First-principles data

With r2SCAN+rVV10//rev-vdW-DF2, we obtain for the elementary step MoO2Br2* → MoO2Br* + Br* on CH3-covered Mo(110) with 7.1 preadsorbed CH3 per nm² (1.12 nm² cell) (remark: the same calculation in rev-vdW-DF2 missed its lab check on clean surfaces' barriers; only an estimate, as no saddle converged) an activation barrier relative to the adsorbed reactant of 0.67 eV, a saddle-point energy with respect to the gaseous reactant of -3.07 eV and a change in transition-state energy from the clean surface, with both energies relative to the gas of 2.68 eV.